First-principles data

Na3Ti2VTe6 in C2/m, monoclinic was studied in r²SCAN+rVV10, where its electrons per atom (filled shells, Te 5p) equals 4.8 and its band centre from the valence band top (filled shells, Te 5p) equals -2.80 eV.